Simulation summary

Calculations on a C atom (bonded to 3 H and S) of intact adsorbed MeSH on TiO2(101) (anatase, clean surface) (areal coverage of 0.86 per square nanometer) with HSE06 ΔSCF on r2SCAN+rVV10 geometries (remark: its lab check passed, but had no case like this) yield a C 1s BE (vs. E_vac of the adsorbate-free surface, one-point calibration to experiment) of 291.15 eV.

With HSE06 ΔSCF on r2SCAN+rVV10 geometries, we obtain for a C atom (in CH3Ga; bonded to 3 H and Ga) of the adsorbed product of the step O-H* + O-GaMe2* → (O)2GaMe* + CH4 (earlier: GaMe3 binds at O-H and loses Me as CH4) on hydroxylated α-Al2O3(0001) termination with 15.3 μ-OH/nm² (areal coverage of 0.73 per square nanometer) (remark: its lab check passed, but had no case like this; the product may have lower forms) a C 1s BE (vs. E_vac of the adsorbate-free surface, one-point calibration to experiment) of 288.51 eV.

With PBEsol ΔSCF on r2SCAN+rVV10 geometries, we obtain for a C atom (bonded to H and 2 C, and to Ta of the surface; C-C 1.39 to 1.52 Å, C-surface Ta 2.47 Å) of intact adsorbed Ru(EtCp)2 on adsorbate-free cubic-phase TaN(100) with structural distortion (areal coverage of 0.65 per square nanometer) (remark: its lab check passed, but had no case like this; the thin slab distorts; the surface is metastable, as it has a lower form; a lower magnetic state wasn't used; partly dissociated, with a bond stretched by over 18%; the slab is probably too thin, so it may be 0.4 eV off; a bond of the surface opens) a C 1s binding energy (referenced to the Fermi level, calibrated to one measured line) of 284.07 eV.

With PBEsol ΔSCF on r2SCAN+rVV10 geometries, we obtain for a C atom (bonded to H and 2 C; one of 4 alike) of intact adsorbed benzotriazole on bare Ge(100) in the p(2×2) buckled-dimer reconstruction (areal coverage of 0.78 per square nanometer) (remark: its lab check passed, but had no case like this; less sure, as electrons probably drifted into a level that the hole pulls down) a C 1s BE (vs. E_vac of the adsorbate-free surface, one-point calibration to experiment) of 290.41 eV.

Calculations on a C atom (in a molecule with no bond to the surface; bonded to 3 H and N; one of 8 alike) of intact adsorbed Zr(NMe2)4 on OH-terminated α-cristobalite SiO2(101) bearing 4.9 single Si–OH groups per square nanometer (areal coverage of 0.61 per square nanometer) with PBEsol ΔSCF on r2SCAN+rVV10 geometries (remark: its lab check passed, but had no case like this; at best metastable, as a reacted form is lower) yield a C 1s BE (vs. E_vac of the adsorbate-free surface, one-point calibration to experiment) of 291.21 eV.

With r2SCAN ΔSCF on r2SCAN+rVV10 geometries, we obtain for a C atom (bonded to 3 H and C; one of 2 alike) of intact adsorbed acetylacetone (enol) on clean Pd(111) (areal coverage of 0.95 per square nanometer) (remark: its lab check passed, but had no case like this) a C 1s binding energy (referenced to the Fermi level, calibrated to one measured line) of 284.31 eV.

Calculations on a C atom (in C3H9NOZr; bonded to 3 H and C) of the adsorbed product of the step (O)2Zr(NEtMe)2* + H2O → (O)2Zr(NEtMe)(OH)* + HNEtMe (earlier: Zr(NEtMe)4 binds at O-H and loses NEtMe as HNEtMe, then the grafted group loses NEtMe as HNEtMe to another O-H) on monoclinic ZrO2(-111) hydroxylated to 4.5 bridged OH groups/nm² (areal coverage of 0.75 per square nanometer) with HSE06 ΔSCF on r2SCAN+rVV10 geometries (remark: its lab check passed, but had no case like this; the product may have lower forms) yield a C 1s BE (vs. E_vac of the adsorbate-free surface, one-point calibration to experiment) of 289.50 eV.

Calculations on a C atom (bonded to 3 H and Si; one of 2 alike) of intact adsorbed SiMe2(NMe2)2 on bare Ta(110) (coverage 0.81 per nm²) with RPBE ΔSCF on r2SCAN+rVV10 geometries (remark: its lab check passed, but had no case like this; at best metastable, as a reacted form is lower) yield a C 1s binding energy (referenced to the Fermi level, calibrated to one measured line) of 284.67 eV.

Calculations on a C atom (bonded to H, 2 C and Mg; one of 2 alike) of intact adsorbed MgCp2 on clean (110) surface of RuAl (areal coverage of 1.00 per square nanometer) with RPBE ΔSCF on r2SCAN+rVV10 geometries (remark: its lab check passed, but had no case like this; partly dissociated, with a bond stretched by over 18%; at best metastable, as a reacted form is lower) yield a C 1s binding energy (referenced to the Fermi level, calibrated to one measured line) of 284.15 eV.

Calculations on a C atom (bonded to H and 2 C; one of 5 alike) of intact adsorbed aniline on clean (111) surface of Cu2O (areal coverage of 0.81 per square nanometer) with HSE06 ΔSCF on r2SCAN+rVV10 geometries (remark: its lab check passed, but had no case like this; another termination may be more stable; the surface is metastable, as it has a lower form; includes a rearrangement of the slab; less sure, as electrons probably drifted into a level that the hole pulls down) yield a C 1s BE (vs. E_vac of the adsorbate-free surface, one-point calibration to experiment) of 290.04 eV.

With PBEsol ΔSCF on r2SCAN+rVV10 geometries, we obtain for a C atom (bonded to 3 H and C; one of 2 alike) of intact adsorbed AlMe2(OiPr) on clean Al(111) (areal coverage of 0.91 per square nanometer) (remark: its lab check passed, but had no case like this; the hole is probably overscreened in this small cell) a C 1s binding energy (referenced to the Fermi level, calibrated to one measured line) of 285.30 eV.

With RPBE ΔSCF on r2SCAN+rVV10 geometries, we obtain for a C atom (in C6H18HfN3; bonded to 3 H and N; C-N 1.47 Å; one of 5 alike) of reacted HfCp(NMe2)3 (split into C6H18HfN3 (on Si and Ti) and C5H5 (on Ti)) on clean C54-TiSi2(001) slab (areal coverage of 0.64 per square nanometer) (remark: its lab check passed, but had no case like this; the thin slab distorts; the surface is metastable, as it has a lower form; other products may be lower) a C 1s binding energy (referenced to the Fermi level, calibrated to one measured line) of 285.51 eV.

With RPBE ΔSCF on r2SCAN+rVV10 geometries, we obtain for a C atom (bonded to 3 H and N; one of 2 alike) of intact adsorbed SiH3(NMe2) on Mo(110)-(2×1) with 0.5 ML of O in threefold hollow sites (areal coverage of 0.89 per square nanometer) (remark: its lab check passed, but had no case like this; at best metastable, as a reacted form is lower; the hole is probably overscreened in this small cell) a C 1s binding energy (referenced to the Fermi level, calibrated to one measured line) of 285.80 eV.

With RPBE ΔSCF on r2SCAN+rVV10 geometries, we obtain for a C atom (bonded to H, O and 2 C; C-O 1.42 Å, C-C 1.52 Å) of intact adsorbed Ti(OiPr)4 on bare Cu(111) (coverage 0.67 per nm²) (remark: its lab check passed, but had no case like this; the hole is probably overscreened in this small cell; a charge-transfer final state, so the main line may lie higher) a C 1s binding energy (referenced to the Fermi level, calibrated to one measured line) of 287.89 eV.

Calculations on a C atom (in a molecule with no bond to the surface; bonded to 2 N) of intact adsorbed 1,3-dimethylimidazol-2-ylidene on Si(100)-(2×1):H,OH with one of each on every dimer and all OH along the same edge of the row (areal coverage of 0.85 per square nanometer) with HSE06 ΔSCF on r2SCAN+rVV10 geometries (remark: the surface is metastable, as it has a lower form; at best metastable, as a reacted form is lower; less sure, as electrons probably drifted into a level that the hole pulls down) yield a C 1s BE (vs. E_vac of the adsorbate-free surface, one-point calibration to experiment) of 290.59 eV.

Calculations on a C atom (in C2H6N; bonded to 3 H and N; one of 2 alike) of the adsorbed product of the step SiMe3* → SiMe2* + Me* (earlier: SiMe3(NMe2) dissociates at its bond to NMe2) on clean Pt(111) (areal coverage of 0.94 per square nanometer) with PBEsol ΔSCF on r2SCAN+rVV10 geometries (remark: its lab check passed, but had no case like this; the program warned about the relaxation's electronic state; the product may have lower forms) yield a C 1s binding energy (referenced to the Fermi level, calibrated to one measured line) of 284.81 eV.

Calculations on a C atom (bonded to H and 2 C; C-C 1.39 Å) of intact adsorbed pyridine on clean (10-10) surface of GaN (areal coverage of 1.01 per square nanometer) with HSE06 ΔSCF on r2SCAN+rVV10 geometries (remark: its lab check passed, but had no case like this; less sure, as electrons probably drifted into a level that the hole pulls down) yield a C 1s BE (vs. E_vac of the adsorbate-free surface, one-point calibration to experiment) of 291.33 eV.

Calculations on a C atom (bonded to 2 C and N) of intact adsorbed aniline on dimerized (100) surface of Si0.5Ge0.5 with (2×1) periodicity and one chlorine atom adsorbed on each dimer atom (areal coverage of 0.82 per square nanometer) with PBEsol ΔSCF on r2SCAN+rVV10 geometries (remark: one random arrangement of the alloy) yield a C 1s BE (vs. E_vac of the adsorbate-free surface, one-point calibration to experiment) of 291.44 eV.

Calculations on a C atom (bonded to O and 3 C; one of 4 alike) of intact adsorbed Hf(OtBu)4 on Ru(0001), with a quarter layer of O in hcp hollows (2×2) (coverage 0.57 per nm²) with RPBE ΔSCF on r2SCAN+rVV10 geometries (remark: its lab check passed, but had no case like this; a bond of the surface opens) yield a C 1s binding energy (referenced to the Fermi level, calibrated to one measured line) of 286.20 eV.

With RPBE ΔSCF on r2SCAN+rVV10 geometries, we obtain for a C atom (bonded to 3 H and C) of intact adsorbed Si(nPr)(OMe)3 on bare TiN(100) (coverage 0.56 per nm²) (remark: its lab check passed, but had no case like this; the hole is probably overscreened in this small cell) a C 1s binding energy (referenced to the Fermi level, calibrated to one measured line) of 286.14 eV.

With PBEsol ΔSCF on r2SCAN+rVV10 geometries, we obtain for a C atom (in C2H5O; bonded to 3 H and C) of the adsorbed product of the step OH* + EtOH → OEt* + H2O on OH-covered β-Ga2O3(010) (terminal hydroxyl density 5.8 nm⁻², bridging hydroxyl density 5.8 nm⁻²) (areal coverage of 0.73 per square nanometer) (remark: its lab check passed, but had no case like this; the product may have lower forms) a C 1s BE (vs. E_vac of the adsorbate-free surface, one-point calibration to experiment) of 289.60 eV.

With r2SCAN ΔSCF on r2SCAN+rVV10 geometries, we obtain for a C atom (in C5H5Co; bonded to H, 2 C and Co; one of 5 alike) of the adsorbed product of the step O-H* + CoCp2 → O-Co(C5H5)* + CpH on hydroxylated monoclinic HfO2(-111) surface (2.3 terminal OH/nm², 2.3 bridging OH/nm²) (areal coverage of 0.76 per square nanometer) (remark: its lab check passed, but had no case like this; the product may have lower forms; less sure, as electrons probably drifted into a level that the hole pulls down; functionals disagree widely) a C 1s BE (vs. E_vac of the adsorbate-free surface, one-point calibration to experiment) of 289.30 eV.

Calculations on a C atom (in C8H20N2OTa; bonded to 2 H, N and C; one of 2 alike) of the adsorbed product of the step O-Ta(NtBu)(NEt2)2* + H2O → O-Ta(NtBu)(NEt2)(OH)* + HNEt2 (earlier: Ta(NtBu)(NEt2)3 binds at O-H and loses NEt2 as HNEt2) on hydroxylated hexagonal La2O3(0001), with 10.0 OH per nm² (coverage 0.83 per nm²) with HSE06 ΔSCF on r2SCAN+rVV10 geometries (remark: its lab check passed, but had no case like this; one of several forms of this termination; the surface is metastable, as it has a lower form; the product may have lower forms; a little less sure, as it converged slowly) yield a C 1s BE (vs. E_vac of the adsorbate-free surface, one-point calibration to experiment) of 289.43 eV.

Calculations on a C atom (bonded to H, O and C, and to N of the surface) of intact adsorbed butanal on amorphous Si2N2O with 1.7 NH2, 3.4 OH and 3.4 NH per nm² (coverage 0.85 per nm²) with r2SCAN ΔSCF on r2SCAN+rVV10 geometries (remark: its lab check passed, but had no case like this; one small patch, and a learned potential made the glass; the surface is metastable, as it has a lower form) yield a C 1s BE (vs. E_vac of the adsorbate-free surface, one-point calibration to experiment) of 292.49 eV.